First-principles data

We ran HSE06@PBE on a two-dimensional (2D) nanosheet of Ga<sub>2</sub>SeS (space group P3m1, trigonal) (3 layers) (remark: doubtful) and found that its CBM depth below vacuum is 4.1 eV. We ran PBE0@PBE on Ta<sub>2</sub>O<sub>5</sub>(110) surface (space group Cmmm, orthorhombic) (7.3 Å film) and found that its CBM depth below vacuum is 2.9 eV. As measured, Ta2O5 (phase not stated) has an electron affinity of 3.3 eV. When a two-dimensional (2D) nanosheet of Hf<sub>2</sub>TiSe<sub>6</sub> (space group C2/m, monoclinic) (1 layer) is calculated with rev-vdW-DF2, the ionisation energy is 5.5 eV. We ran DFT (PBEsol) on ZrTiO<sub>4</sub> (space group I4<sub>1</sub>/a, tetragonal) (remark: doubtful: the cell and its end members may not have kept one structure) and found that its mixing energy relative to ZrO<sub>2</sub> and TiO<sub>2</sub> in the P42/nmc structure is -54.21 meV/atom.